First-principles data

gas-phase dissociation Zr(tBu)(OMe)3 → Zr(OMe)3 + tBu; PBE0-D3(BJ)//ωB97X-D3(BJ) (remark: not checked against measurements); bond strength (BDE, 0 K) 2.45 eV
gas-phase dissociation SbMe2(OSiMe3) → SbMe2 + OSiMe3; r2SCAN-D4//ωB97X-D3(BJ) (remark: not checked against measurements); bond strength (BDE, 0 K) 3.52 eV
gas-phase dissociation P(SMe)3 → P(SMe)2 + SMe; r2SCAN-D4//ωB97X-D3(BJ) (remark: not checked against measurements); bond strength (BDE, 0 K) 2.46 eV
bond scission in a free Sb(NCO)₃ molecule to form Sb(NCO)₂ and NCO; ωB97M-V//ωB97X-D3(BJ) (remark: not checked against measurements); bond strength (BDE, 0 K) 3.35 eV
gas-phase dissociation Te(tBu)Cl → TeCl + tBu; PBE0-D3(BJ)//ωB97X-D3(BJ) (remark: not checked against measurements); bond strength (BDE, 0 K) 1.99 eV
gas-phase dissociation Sb(NHMe)3 → Sb(NHMe)2 + NHMe; r2SCAN-D4//ωB97X-D3(BJ) (remark: not checked against measurements); bond strength (BDE, 0 K) 2.39 eV
the gas-phase dissociation Cr(C2Me2)(CO)4 → Cr(C2Me2)(CO)3 + CO, C2Me2: 2-butyne; ωB97M-V//ωB97X-D3(BJ) (remark: not checked against measurements; far from the other functionals; a ground state's spin is unsure); bond strength (BDE, 0 K) 1.60 eV
gas-phase dissociation MnCp(CO)2(NCMe) → Mn(CO)2(NCMe) + Cp, NCMe: acetonitrile; ωB97M-V//ωB97X-D3(BJ) (remark: not checked against measurements; the double hybrid and the other functionals disagree; spin-contaminated); bond strength (BDE, 0 K) 3.78 eV